Task: estimate the DFT-PBE result for the (100) surface of CaSn (space group Cmcm) (7.2 Å film).
Answer: avg. NN distance r_NN 3.063 Å, slab thickness d between the centres of the outermost atoms 4.899 Å and shortest interatomic contact 2.866 Å

Q: What does DFT-PBEsol give for a (100)-oriented film of zirconia (about 9 Å thick, with Sn for the outermost Zr)?
A: The avg. NN distance r_NN is 2.082 Å, the vertical distance between the top and bottom atoms is 7.377 Å and the distance from a substituted site to the nearest host atom in the film is 2.033 Å.

Q: What does DFT-PBE give for a (11-20)-oriented Ga2AlP2As surface (space group P3m1, trigonal) (5.9 Å film)?
A: The avg. NN distance r_NN is 2.380 Å, the slab thickness d between the centres of the outermost atoms is 4.588 Å and the shortest interatomic contact is 2.337 Å.

Task: estimate the DFT-PBE result for the (101) surface of defect stannite ZnIn2Se4 (space group I-42m) (5.2 Å film).
Answer: avg. NN distance r_NN 2.550 Å, slab thickness d between the centres of the outermost atoms 3.718 Å and shortest interatomic contact 2.539 Å

Task: estimate the DFT-PBE result for a (110)-oriented Ca2SrPBi surface (space group P4/mmm, tetragonal) (12.3 Å film).
Answer: avg. NN distance r_NN 2.931 Å, slab thickness d between the centres of the outermost atoms 9.334 Å and shortest interatomic contact 2.699 Å

Task: estimate the DFT-PBEsol result for a (11-20)-oriented Nb2CN surface (space group P3m1, trigonal) (9.8 Å film).
Answer: avg. NN distance r_NN 2.005 Å, slab thickness d between the centres of the outermost atoms 8.207 Å and shortest interatomic contact 1.959 Å

Task: estimate the DFT-PBEsol result for the (001) surface of SnHf3O8 (space group Immm) (3.4 Å film).
Answer: avg. NN distance r_NN 2.033 Å, slab thickness d between the centres of the outermost atoms 2.561 Å and shortest interatomic contact 2.017 Å

Q: What does DFT-PBE give for the (11-20) surface of GaAl2Sb3 (space group P3m1) (8.8 Å film)?
A: The avg. NN distance r_NN is 2.682 Å, the slab thickness d between the centres of the outermost atoms is 7.213 Å and the shortest interatomic contact is 2.669 Å.

Task: estimate the DFT-PBE result for the (100) surface of PbSi2Ge3 (space group I-4m2) (8.2 Å film).
Answer: avg. NN distance r_NN 2.541 Å, slab thickness d between the centres of the outermost atoms 6.618 Å and shortest interatomic contact 2.416 Å

Task: estimate the PBE+D3(BJ) result for a sheet of TaMoS2Se2 (space group Pm) (2 layers).
Answer: avg. NN distance r_NN 2.472 Å, vertical distance between the top and bottom atoms 9.461 Å and average interlayer distance d 6.084 Å

Q: What does DFT-PBEsol give for the (11-20) surface of KHgSb (space group P63/mmc) (7.2 Å film)?
A: The avg. NN distance r_NN is 2.956 Å, the slab thickness d between the centres of the outermost atoms is 5.335 Å and the shortest interatomic contact is 2.679 Å.

Q: What does DFT-PBEsol give for a (100)-oriented Al5PAs4 surface (space group Imm2, orthorhombic) (8.0 Å film)?
A: The avg. NN distance r_NN is 2.403 Å, the slab thickness d between the centres of the outermost atoms is 6.531 Å and the shortest interatomic contact is 2.332 Å.

Q: What does DFT-PBEsol give for a (010)-oriented CoMnP2 surface (space group Pmn2_1, orthorhombic) (10.2 Å film) (remark: doubtful)?
A: The avg. NN distance r_NN is 2.211 Å, the slab thickness d between the centres of the outermost atoms is 9.361 Å and the shortest interatomic contact is 2.188 Å.

Q: What does DFT-PBE give for a (11-20)-oriented lanthanum yttrium oxide surface (space group P3m1, trigonal) (3.8 Å film)?
A: The avg. NN distance r_NN is 2.176 Å, the slab thickness d between the centres of the outermost atoms is 2.515 Å and the shortest interatomic contact is 2.144 Å.

Q: What does PBE+D3(BJ) give for a two-dimensional (2D) nanosheet of BiSbSeTe2 (space group C2/m, monoclinic) (1 layer)?
A: The avg. NN distance r_NN is 2.985 Å, the vertical distance between the top and bottom atoms is 7.194 Å, the a-axis lattice constant is 4.217 Å and the cell length b is 7.314 Å.

Task: estimate the DFT-PBEsol result for a (101)-oriented ditantalum silicide surface (space group I4/mcm, tetragonal) (3.9 Å film).
Answer: avg. NN distance r_NN 2.579 Å, slab thickness d between the centres of the outermost atoms 2.381 Å and shortest interatomic contact 2.508 Å

Q: What does DFT-PBE give for a (110)-oriented HgLi3 surface (space group Fm-3m, cubic) (9.2 Å film)?
A: The avg. NN distance r_NN is 2.808 Å, the slab thickness d between the centres of the outermost atoms is 7.481 Å and the shortest interatomic contact is 2.780 Å.

Task: estimate the DFT-PBEsol result for the (100) surface of HfNiGeSi (space group Pmn21) (7.8 Å film).
Answer: avg. NN distance r_NN 2.435 Å, slab thickness d between the centres of the outermost atoms 6.234 Å and shortest interatomic contact 2.269 Å

Q: What does DFT-PBEsol give for a (010)-oriented GeSiN2O surface (space group Cm, monoclinic) (8.9 Å film)?
A: The avg. NN distance r_NN is 1.691 Å, the slab thickness d between the centres of the outermost atoms is 8.566 Å and the shortest interatomic contact is 1.625 Å.

Q: What does r²SCAN+D3(BJ) give for a sheet of tolbachite (CuCl2) (space group C2/m) (1 layer)?
A: The avg. NN distance r_NN is 2.278 Å, the vertical distance between the top and bottom atoms is 2.727 Å, the a-axis lattice constant is 3.299 Å and the cell length b is 6.799 Å.

Task: estimate the DFT-PBEsol result for a (001)-oriented film of Ta3Ge2Si4 (about 13 Å thick ({0001} on the underlying hexagonal axes), with Pt for the outermost Si).
Answer: avg. NN distance r_NN 2.614 Å, vertical distance between the top and bottom atoms 11.41 Å and distance from a substituted site to the nearest host atom in the film 2.700 Å

Task: estimate the DFT-PBEsol result for a (11-20)-oriented Al2AsSb surface (space group R3m, rhombohedral) (6.3 Å film).
Answer: avg. NN distance r_NN 2.507 Å, slab thickness d between the centres of the outermost atoms 4.921 Å and shortest interatomic contact 2.434 Å

Q: What does DFT-PBE give for a (10-10)-oriented TaAl surface (space group R-3m, rhombohedral) (4.2 Å film)?
A: The avg. NN distance r_NN is 2.700 Å, the slab thickness d between the centres of the outermost atoms is 2.520 Å and the shortest interatomic contact is 2.614 Å.

Q: What does DFT-PBEsol give for the (110) surface of rock-salt MgS (space group Fm-3m) (9.2 Å film)?
A: The avg. NN distance r_NN is 2.508 Å, the slab thickness d between the centres of the outermost atoms is 7.417 Å and the shortest interatomic contact is 2.446 Å.